Simulation summary

a metal-ferroelectric-metal stack of (111)-oriented Pca2_1 Hf0.5Zr0.5O2 and Pt(111) electrodes at zero bias (6 cation planes thick, ordered alloy, fcc Pt strained to fit the film, abrupt single-domain model, polarization counted from cubic fluorite, polarized from bottom to top, with one O vacancy just above cation plane 4 from the bottom (by its place in the cubic fluorite), on a site that is fourfold in the bulk, one per 45 Å², neutral cell) was studied in RPBE on r²SCAN+rVV10 geometries (remark: not checked against measurements; an electrode reconstructed; includes a change in the film far from the defect), where its vacancy formation energy (relative to O2 at 0 K, uncorrected) equals 5.12 eV.